r²SCAN predicts that orthorhombic CeFe2H6 in Cmmm, #65 has a ρ of 5.60 g/cm3, an E_compound − E_competing phases of 47 meV atom⁻¹, a cohesion energy of 3.30 eV/atom and a total DOS at the Fermi energy of 0.18 per eV per atom.
r²SCAN+rVV10 gives monoclinic strontium fluoroberyllate in P21/c, #14 a calculated bandgap energy of 8.61 eV.
r²SCAN gives hexagonal NaAlPH in P63mc, #186 an atomic volume of 17.3 Å³ per atom.
AFQMC on cohesion (against r²SCAN) predicts that zinc-blende silver iodide has an auxiliary-field quantum Monte Carlo correction to the cohesive energy of 0.12 eV/atom.